DFT results

Formula & Space group & Method & Energy relative to the P-43m structure [meV/atom] \\
\hline
C1 Ga4 & Pm-3m, #221 & MACE-MPA-0 (machine-learned potential) & 155.4 \\